1. ordered CuAlTe0.25Se0.75S (P1, triclinic): DFT-LDA (remark: doubtful: it includes the strain energy of another functional's geometry) energy of mixing from CuAlSeS and CuAlTeS in the P-4 structure 3.704 meV/atom